r2SCAN run on Pd24Co7Zr [Pm-3m] finished: formation energy per atom = -0.09 eV per atom
r2SCAN run on Pd3Co4 [R-3m] finished: formation energy per atom = 0.08 eV per atom
r2SCAN+rVV10 run on EuBiO2Br2 [P4mm] finished: formation energy per atom = -2.02 eV per atom
r2SCAN+U run on WCu7Sr16O28 [P1] finished: formation energy per atom = -2.33 eV per atom
HSE06 run on α-cristobalite silica finished: formation energy per atom = -2.93 eV per atom; vs experiment: formation enthalpy = -906 kJ/mol, or -3.13 eV/atom (α-cristobalite, 298 K)
r2SCAN+rVV10 run on LiGe [I41/a] finished: formation energy per atom = -0.30 eV per atom
r2SCAN run on AlFe2Ge [Fm-3m] finished: formation energy per atom = 0.03 eV per atom
r2SCAN run on AgYGe [P-62m] finished: formation energy per atom = -0.72 eV per atom